DFT (PBE) predicts that ZnBi2O6 (Pmn2_1, orthorhombic) (+1.2% uniaxial strain along [010]) has a maximum first-shell Bi–neighbour separation r_max of 2.222 Å and an average transverse strain of -0.287 %.